Compound & System & Theory & Entropy change from the isolated reactants at 298 K and 1 bar [J/(mol K)] & Hirshfeld group charge Q of the atoms originating from the first reactant [e] \\
\hline
an intermediate of the gas-phase reaction MoO2Br2 + SiH3OSiOSiH3 → MoO2(SiBr(OSiH3)2)Br & singlet, with both the old and the new bonds; second reactant: a molecular model of a twofold Si, which is a silylene; surface modeled: silica & ωB97X-D3(BJ) & -184.9 & -0.18 \\